DFT results

Calculations on the (001) surface of RbTiSe2 (C2/c) (5.5 Å film) with PBEsol+DMFT yield a maximum long-time d-shell magnetic moment in the paramagnetic phase of 1.005 μB and a maximum instantaneous local moment of a d shell of 1.576 μB.
With PBEsol+DMFT, we obtain for the (110) face of FeCoPt intermetallic (I4mm) (film 5.7 angstroms in thickness) a maximum long-time d-shell magnetic moment in the paramagnetic phase of 2.757 μB and a maximum instantaneous local moment of a d shell of 2.924 μB.
Calculations on GdV4Mn3O12 (Im-3) with PBEsol+DMFT yield a maximum long-time d-shell magnetic moment in the paramagnetic phase of 3.952 μB and a maximum instantaneous local moment of a d shell of 4.017 μB.
Calculations on ordered Mn2Ga0.5Al0.5 (Cmmm) with PBEsol+DMFT yield a maximum long-time d-shell magnetic moment in the paramagnetic phase of 0.422 μB, a maximum instantaneous local moment of a d shell of 2.039 μB and a quasiparticle mass enhancement factor m*/mb of 1.540.
Calculations on a neutral Te vacancy defect (Va_Te) (site 5 of 7) in SeTe7V3W (Cm) (36 atoms per supercell) with PBEsol+DMFT yield a maximum long-time d-shell magnetic moment in the paramagnetic phase of 1.354 μB and a maximum instantaneous local moment of a d shell of 2.233 μB.
Calculations on ordered Cs0.5Rb1.5PdSe2 (Cm) with PBEsol+DMFT yield a maximum long-time d-shell magnetic moment in the paramagnetic phase of 0.018 μB and a maximum instantaneous local moment of a d shell of 0.770 μB.
With PBEsol+DMFT, we obtain for a Cr atom occupying a Fe lattice site (Cr_Fe) (site 3 of 6) in Fe6PtPdNi2 intermetallic (P4mm) (dopant: Cr, 16.7%) a maximum long-time d-shell magnetic moment in the paramagnetic phase of 2.435 μB and a maximum instantaneous local moment of a d shell of 3.049 μB.
With PBEsol+DMFT, we obtain for hexagonal pentavanadium trisilicide a maximum long-time d-shell magnetic moment in the paramagnetic phase of 0.468 μB and a maximum instantaneous local moment of a d shell of 1.955 μB.
With PBEsol+DMFT, we obtain for Co3Ag2Cu3 intermetallic (Cm) a maximum long-time d-shell magnetic moment in the paramagnetic phase of 1.605 μB and a maximum instantaneous local moment of a d shell of 1.829 μB.
With PBEsol+DMFT, we obtain for tantalum tungsten vanadium sulfide (Ta2WVS8) (P-6m2) a maximum long-time d-shell magnetic moment in the paramagnetic phase of 0.554 μB and a maximum instantaneous local moment of a d shell of 1.830 μB.
Calculations on a Ru atom occupying a Mn lattice site (Ru_Mn) in L21 Co2MnSi (1 in every 8 substituted) with PBEsol+DMFT yield a maximum long-time d-shell magnetic moment in the paramagnetic phase of 3.331 μB and a maximum instantaneous local moment of a d shell of 3.527 μB.
Calculations on a neutral Pd vacancy defect (Vac_Pd) in Co2PdNi intermetallic (I-4m2) (32 atoms per supercell) with PBEsol+DMFT yield a maximum long-time d-shell magnetic moment in the paramagnetic phase of 1.711 μB and a maximum instantaneous local moment of a d shell of 1.910 μB.
With PBEsol+DMFT, we obtain for neutral La on the Co site (La_Co) (4-fold site) in lanthanum cobalt platinum arsenide (La2Co3PtAs4) (P-4m2) (30 atoms per supercell) a maximum long-time d-shell magnetic moment in the paramagnetic phase of 0.671 μB and a maximum instantaneous local moment of a d shell of 1.501 μB.
Calculations on Pt2Co3Ru3Al8 intermetallic (I4/mmm) with PBEsol+DMFT yield a maximum long-time d-shell magnetic moment in the paramagnetic phase of 0.068 μB, a maximum instantaneous local moment of a d shell of 1.344 μB and a quasiparticle mass enhancement factor m*/mb of 1.158.
Calculations on lanthanum cobalt nitride (LaCoN3) (P-1) with PBEsol+DMFT yield a maximum long-time d-shell magnetic moment in the paramagnetic phase of 0.173 μB and a maximum instantaneous local moment of a d shell of 1.376 μB.
With PBEsol+DMFT, we obtain for a Sb atom occupying a Te lattice site (Sb_Te) (next to 1 V and 2 Zr) in zirconium vanadium telluride (Zr3VTe8) (R-3m) (1 in every 16 substituted) a maximum long-time d-shell magnetic moment in the paramagnetic phase of 2.118 μB and a maximum instantaneous local moment of a d shell of 2.593 μB.
Calculations on a Ni atom occupying a Sn lattice site (Ni_Sn) in Cu3Au-type Pt3Sn (1 in every 8 substituted) with PBEsol+DMFT yield a maximum long-time d-shell magnetic moment in the paramagnetic phase of 0.918 μB and a maximum instantaneous local moment of a d shell of 1.043 μB.
With PBEsol+DMFT, we obtain for a Pt atom occupying a Ni lattice site (Pt_Ni) (site 2 of 3) in barium nickel oxide (Ba6Ni5O15) (R32) (1 in every 5 substituted) a maximum long-time d-shell magnetic moment in the paramagnetic phase of 1.914 μB and a maximum instantaneous local moment of a d shell of 1.943 μB.
Calculations on the (10-10) face of Mg3RhPt2In3 intermetallic (P-62m) (film 6.7 angstroms in thickness) with PBEsol+DMFT yield a maximum long-time d-shell magnetic moment in the paramagnetic phase of 0.065 μB, a maximum instantaneous local moment of a d shell of 1.091 μB and a quasiparticle mass enhancement factor m*/mb of 1.021.
With PBEsol+DMFT, we obtain for a Hf atom occupying a Mn lattice site (Hf_Mn) in manganese aluminum (MnAl) (Pm-3m) (1 in every 16 substituted) a maximum long-time d-shell magnetic moment in the paramagnetic phase of 2.687 μB and a maximum instantaneous local moment of a d shell of 3.037 μB.
Calculations on a Nb atom occupying a Ge lattice site (Nb_Ge) in germanium diselenide (GeSe2) (I-42d) (1 in every 10 substituted) with PBEsol+DMFT yield a maximum long-time d-shell magnetic moment in the paramagnetic phase of 0.783 μB and a maximum instantaneous local moment of a d shell of 1.737 μB.
With PBEsol+DMFT, we obtain for CoAg2Al2 intermetallic (R3m) a maximum long-time d-shell magnetic moment in the paramagnetic phase of 0.625 μB and a maximum instantaneous local moment of a d shell of 1.531 μB.
With PBEsol+DMFT, we obtain for a Bi atom occupying a Si lattice site (Bi_Si) in D03 trimanganese silicide (dopant: Bi, 12.5%) (remark: doubtful: the result may owe much to the strain of another method's geometry) a maximum long-time d-shell magnetic moment in the paramagnetic phase of 2.532 μB and a maximum instantaneous local moment of a d shell of 2.920 μB.
Calculations on a neutral B vacancy defect (Vac_B) in B2Fe2N3Y3 (I4/mmm) (50 atoms per supercell) with PBEsol+DMFT yield a maximum long-time d-shell magnetic moment in the paramagnetic phase of 1.731 μB and a maximum instantaneous local moment of a d shell of 2.327 μB.
With PBEsol+DMFT, we obtain for neutral Co on the Zr site (Co_Zr) (14-fold site) in zirconium cobalt selenide (Zr6CoSe2) (P31m) (27 atoms per supercell) a maximum long-time d-shell magnetic moment in the paramagnetic phase of 0.754 μB and a maximum instantaneous local moment of a d shell of 1.622 μB.
Calculations on a Zn atom occupying a Ni lattice site (Zn_Ni) (site 1 of 6) in Ni6Cu7Al intermetallic (Amm2) (dopant: Zn, 16.7%) with PBEsol+DMFT yield a maximum long-time d-shell magnetic moment in the paramagnetic phase of 0.264 μB and a maximum instantaneous local moment of a d shell of 1.015 μB.
With PBEsol+DMFT, we obtain for the (100) face of FePd2Cu intermetallic (I4/mmm) (film 5.8 angstroms in thickness) a maximum long-time d-shell magnetic moment in the paramagnetic phase of 2.969 μB and a maximum instantaneous local moment of a d shell of 3.048 μB.
With PBEsol+DMFT, we obtain for a neutral Zr vacancy defect (Vac_Zr) in indium manganese zirconium sulfide (In2MnZr2S6) (C2/m) (33 atoms per supercell) (remark: not the ground state) a maximum long-time d-shell magnetic moment in the paramagnetic phase of 4.226 μB and a maximum instantaneous local moment of a d shell of 4.327 μB.
Calculations on Fe2Co2Al intermetallic (R-3m) with PBEsol+DMFT yield a maximum long-time d-shell magnetic moment in the paramagnetic phase of 2.189 μB and a maximum instantaneous local moment of a d shell of 2.536 μB.
With PBEsol+DMFT, we obtain for Ba3MnO6Sb2 (P-3m1) a maximum long-time d-shell magnetic moment in the paramagnetic phase of 4.669 μB and a maximum instantaneous local moment of a d shell of 4.707 μB.
Calculations on Hf substituting for Sc (10-fold site) in Sc2PdZn5 (P21/m) (1 in 8) with PBEsol+DMFT yield a maximum long-time d-shell magnetic moment in the paramagnetic phase of 0.000 μB and a maximum instantaneous local moment of a d shell of 0.709 μB.
With PBEsol+DMFT, we obtain for a Tl atom occupying an Al lattice site (Tl_Al) in MnAl12 intermetallic (Im-3) (dopant: Tl, 8.33%) a maximum long-time d-shell magnetic moment in the paramagnetic phase of 0.322 μB and a maximum instantaneous local moment of a d shell of 2.000 μB.